Computed values

intermetallic MoAu in Pmmn, constrained to the TaAu lattice by rSCAN → density of states within about 0.2 eV of the Fermi level 0.753 states/eV per atom
LaTeCl in Pmmn by HSE06+D3(BJ) → highest zone-centre vibration of the computed cell 215.3 cm⁻¹